Calculated properties

## Ta$_{2}$NbGa$_{2}$ [P4/mbm, #127], (100) slab, 6.8 Å slab
WC results
E$_{vac}$ − E$_{F}$: 4.1 eV

## YNiAu [P2$_{1}$/c, #14], (001) slab, 13.7 Å slab
r²SCAN results
E$_{vac}$ − E$_{F}$: 3.8 eV

## MoNiSi [Pnma, #62], (100) slab, 8.9 Å slab
HSE06 results
E$_{vac}$ − E$_{F}$: 4.8 eV

## CaScZnGa [F-43m, #216], (110) slab, 12.2 Å slab
LDA results
E$_{vac}$ − E$_{F}$: 2.9 eV

## Sr$_{4}$ZnIn$_{3}$ [P4/mmm, #123], (110) slab, 8.3 Å slab
PBEsol results
E$_{vac}$ − E$_{F}$: 3.1 eV

## WAg [Cmme], (100) surface, 4.7 Å film
v2-sregTM results
E$_{vac}$ − E$_{F}$: 4.3 eV

## MnS$_{2}$ [R-3m, #166], 2D sheet, 2-layer
rev-vdW-DF2 results
E$_{vac}$ − E$_{F}$: 5.9 eV

## ZrTe$_{2}$ [R-3m, #166], 2D sheet, 2-layer
r2SCAN+D3(BJ)-ATM+SOC results
remark: doubtful
E$_{vac}$ − E$_{F}$: 4.9 eV

## Ru4PdSi5 [P4/mmm], (110) surface, 8.3 Å film
r2SCAN+SOC results
E$_{vac}$ − E$_{F}$: 4.9 eV

## La$_{6}$NSe$_{3}$S$_{2}$ [C2/m, #12], (010) slab, 12.3 Å slab
r²SCAN results
E$_{vac}$ − E$_{F}$: 2.5 eV

## ScSb$_{5}$Se$_{6}$Te$_{3}$, P substitutional on Te (PTe) (site 3 of 3) in a sheet, 1 out of 9
r²SCAN results
remark: doubtful
E$_{vac}$ − E$_{F}$: 5.1 eV

## ZrSi2 [Cmcm], (100) surface, 7.3 Å film
r²SCAN results
E$_{vac}$ − E$_{F}$: 4.5 eV
experiment: ZrSi2 (Cmcm): work function 3.9 eV (approximate mid-value of reported values)